Simulation summary

Compound	Symmetry	Case	Theory	Remark	Result	observed
tetragonal ZnBa₄	I4/m, no. 87	-	r2SCAN+SOC	-	density of states within about 0.2 eV of the Fermi level 1.140 states/eV per atom	-
monoclinic GaTaB	P2₁/m, no. 11	-	DFT-HSE06	-	density of states within about 0.4 eV of the Fermi level 0.260 states/eV per atom; highest zone-centre vibration of the computed cell 884.5 cm⁻¹	-
trigonal Tl₃Pd₂	P-3m1, no. 164	-2.4% biaxial strain parallel to (10-10), zero out-of-plane strain	DFT-PBEsol	without LO-TO splitting	highest zone-center phonon 179 cm⁻¹	-
monoclinic Hf₂SSeTe₂	Pm, no. 6	-	r2SCAN+rVV10	-	density of states within about 0.2 eV of the Fermi level 0.085 states/eV per atom	-
orthorhombic NiCuW₂	Pmm2, no. 25	-	SevenNet-l3i5 (machine-learned potential)	-	formation energy 0.2 eV per atom	-
tetragonal Zn₄MgO₅	I4/mmm, no. 139	-0.75% (100) biaxial strain	GW (G0W0@r2SCAN)	-	calculated band gap 3.3 eV	Zn0.8Mg0.2O (alloy, wurtzite, P63mc): optical gap 3.75 eV (film, 300 K, nominal composition, Mg fraction 0.1725 by EDX, Tauc plot of absorption)
monoclinic Ti₄PAsBi₂	P2/m, no. 10	-	DFT-HSE06	-	density of states within about 0.2 eV of the Fermi level 0.439 states/eV per atom	-
trigonal AlInPAs	P3m1, no. 156	under +1.5% shear between [1-100] and [0001]	DFT-r2SCAN	-	static dielectric constant 11	-
trigonal magnesium orthosilicate	P-3m1, no. 164	+2% (0001) biaxial strain	rev-vdW-DF2	-	calculated band gap 4.6 eV	unstrained Mg2SiO4 (forsterite, Pnma): band gap 8.8 eV
tetragonal CuRh₂Ti	P4/mmm, no. 123	-	vdW-DF3-opt1	-	formation energy -0.6 eV per atom	-
trigonal ZnAuLaSb₂	P3m1, no. 156	-	DFT (LDA)	-	formation energy -0.6 eV per atom	-
IrPd2Al4	Cmmm	-	optB88-vdW	-	formation energy -0.8 eV per atom	-
orthorhombic Pb₂CaSrO₆	Pmc2₁, no. 26	-	DFT-PBEsol	doubtful	mean electronic relative permittivity 6.310; long-wavelength refractive index (mean over directions) 2.512	-
TiAl2Si2	P-3m1	on the lattice of ScAl2Si2	PBEsol+DMFT	-	largest lasting moment of a d shell in the paramagnet 0.347 μB; largest instantaneous moment of a d shell 1.725 μB; mass enhancement of the quasiparticles 1.248	-
tetragonal Au₂BaB₂	I4/mmm, no. 139	-	DFT-HSE06	-	density of states within about 0.2 eV of the Fermi level 0.278 states/eV per atom	-
hexagonal AlNbTi	P6₃/mmc, no. 194	under +3.6% shear between [11-20] and [1-100]	DFT-r2SCAN	-	lowest optical phonon at the zone centre (negative if imaginary) 118.0 cm⁻¹	-